Calculated properties

compound & system & theory & DOS within ~0.2 eV of EF [states/eV per atom] \\
\hline
scandium monoselenide & thin film exposing the (001) face, thickness of about 8 Å, with substitution of the outermost Sc by In & DFT-PBEsol & 0.799 \\